DFT results

With r²SCAN, we obtain for Mg2Si2AsP3 [C2] an elastic stiffness C11 of 119 GPa, an elastic stiffness C12 of 59.8 GPa, an elastic stiffness C13 of 39.4 GPa, an elastic stiffness C22 of 122 GPa, an elastic stiffness C23 of 54.7 GPa and an elastic stiffness C33 of 137 GPa.

Calculations on CrNb3Se6 [P1] with r²SCAN yield an elastic stiffness C44 of 53.2 GPa, an elastic stiffness C55 of 41.6 GPa, an elastic stiffness C66 of 48.5 GPa, an elastic stiffness C14 of -2.3 GPa, an elastic stiffness C15 of 3.7 GPa and an elastic stiffness C16 of -1.8 GPa.